We ran LDA on delafossite CoO₂Pd in R3̄m, rhombohedral and found that its ΔE_f is -1.20 eV/atom.

We ran PBEsol on trigonal AsGa₂In₂N₃ in P3m1, trigonal and found that its ΔE_f is -0.09 eV/atom.

When tetragonal Al₃PSb₂ in I4̄m2, tetragonal is calculated with r2SCAN, the a-axis lattice constant is 4.203 Å, the c lattice constant is 17.82 Å, the density is 3.751 g/cm3, the mean NN distance is 2.545 Å, the shortest Al–X distance (X in the first shell) is 2.452 Å and the maximum first-shell Al–neighbour separation r_max is 2.639 Å.

When tetragonal GaIn₂Zr in I4/mmm, tetragonal is calculated with vdW-DF2, the ΔE_f is -0.07 eV/atom.

When trigonal I₂Sn in P3m1, trigonal (+2.25% [0001]/[11̄00] shear strain) is calculated with LDA, the calculated bandgap is 1.60 eV. In experiments on unstrained I2Sn (C2/m), the band gap is 2.4 eV.

When Ca4Fe in Pm-3m is calculated with PET-OMat-S (machine-learned potential), the longitudinal acoustic velocity (polycrystalline average) is 4.655 km/s, the S-wave velocity of the polycrystalline material is 2.782 km/s and the θ_D from elastic constants is 278.4 K.

When monoclinic AsGa₂In₂P₂Sb in P2, monoclinic (P = 1 GPa) is calculated with HSEsol, the calculated bandgap is 0.57 eV.

We ran HSEsol on tetragonal Ca₃Se₄Sn in P4/mmm, tetragonal and found that its calculated bandgap is 0.59 eV.